DFT-r2SCAN run on ZnInGeAs3 (#8) finished: bulk modulus B_0 = 64 GPa
DFT-r2SCAN run on Nb2RuB2 (#128) finished: bulk modulus B_0 = 283 GPa
r²SCAN+rVV10 run on Gd3InO (#221) finished: modulus of rigidity (G) = 51 GPa, Young's modulus = 128 GPa
DFT-r2SCAN run on full-Heusler Pd2TiSn, (331) face finished: work function = 4.5 eV